DFT results

diamond (C), substitutional nitrogen impurity adjacent to a substitutional aluminum impurity, charge -1, Cs symmetry, atom: the defect's N, with 2 C and 1 Al as neighbours by HSE06 at r2SCAN's lattice -> largest wavenumber from the one-atom partial Hessian (rest of the lattice frozen) 1057 1/cm
rhombohedral LaAlO3, nitrogen-on-oxygen substitution adjacent to a hafnium-on-aluminum substitution, charge 0, C1 symmetry, atom: the defect's N, with 1 Al, 1 Hf and 4 La as neighbours by r2SCAN (remark: the structure changed as it relaxed) -> largest wavenumber from the one-atom partial Hessian (rest of the lattice frozen) 912 1/cm, ν̃_E (intermediate-stiffness axis, all other atoms fixed) 419 1/cm, lowest principal Einstein frequency of the atom with the rest of the lattice held fixed 402 1/cm
4H-SiC, interstitial carbon adjacent to a vanadium-on-silicon substitution, 4H polytype, charge +2, Cs symmetry, atom: the defect's C, with 2 C and 1 V as neighbours by r2SCAN (remark: further local modes may be missing) -> largest wavenumber from the one-atom partial Hessian (rest of the lattice frozen) 1125 1/cm, ν̃_E (intermediate-stiffness axis, all other atoms fixed) 748 1/cm, lowest principal Einstein frequency of the atom with the rest of the lattice held fixed 403 1/cm
cubic GaAs, silicon-on-gallium substitution adjacent to a beryllium-on-gallium substitution, charge 0, Cs symmetry, atom: the defect's Si, with 4 As as neighbours by r2SCAN -> largest wavenumber from the one-atom partial Hessian (rest of the lattice frozen) 343 1/cm, ν̃_E (intermediate-stiffness axis, all other atoms fixed) 339 1/cm, lowest principal Einstein frequency of the atom with the rest of the lattice held fixed 336 1/cm